single platinum atom substituted into the copper lattice 4.1 Å beneath the (111) face
functional: rev-vdW-DF2
perpendicular height of platinum measured from the outermost atoms of the clean surface: -4.12 angstrom
off-center displacement of Pt: 0.03 angstrom
closest platinum–copper contact distance: 2.58 angstrom
Bader effective charge of Pt: -0.64 e
maximum host-atom displacement Δr$_{max}$: 0.07 angstrom

Pt in place of one Ni atom in the top plane of the Ni-terminated δ-Ni2Si(100) surface, axes b < a < c
functional: rev-vdW-DF2
remark: run without spin, though it may be magnetic
perpendicular height of platinum measured from the outermost atoms of the clean surface: 0.19 angstrom
off-center displacement of Pt: 0.20 angstrom
closest platinum–silicon contact distance: 2.37 angstrom
closest platinum–nickel contact distance: 2.60 angstrom
Bader effective charge of Pt: -0.97 e
maximum host-atom displacement Δr$_{max}$: 0.06 angstrom

Pt substituting for one Ir atom 4.6 Å beneath the stepped Ir(211) surface
functional: rev-vdW-DF2
perpendicular height of platinum measured from the outermost atoms of the clean surface: -4.59 angstrom
off-center displacement of Pt: 0.01 angstrom
closest platinum–iridium contact distance: 2.73 angstrom
Bader effective charge of Pt: -0.15 e
maximum host-atom displacement Δr$_{max}$: 0.02 angstrom

substitutional Pt (Ru site, 4.2 Å deep) in Ru/Si-terminated RuSi(110) (CsCl prototype)
functional: rev-vdW-DF2
perpendicular height of platinum measured from the outermost atoms of the clean surface: -4.26 angstrom
off-center displacement of Pt: 0.01 angstrom
closest platinum–silicon contact distance: 2.59 angstrom
closest platinum–ruthenium contact distance: 2.86 angstrom
Bader effective charge of Pt: -1.00 e
maximum host-atom displacement Δr$_{max}$: 0.11 angstrom